HSE06 run on double perovskite Ba2MgTeO6 finished: theoretical smallest valence-to-conduction band separation at the same k-point = 3.94 eV
HSE06 run on SmTiO2N (space group Pmc21) (remark: 4f levels left out) finished: theoretical smallest valence-to-conduction band separation at the same k-point = 2.96 eV
r2SCAN run on Sc2Co3Ga (space group P63/mmc) finished: net spin moment = 0.6 μB/atom
r²SCAN+rVV10 run on Cs2Pd4Al3Ge2 (space group P-3m1) finished: density = 5.60 g/cc, E_hull (compound itself excluded from the hull) = 94 meV per atom, cohesion energy = 4.11 eV/atom, DOS(EF) = 0.27 per eV per atom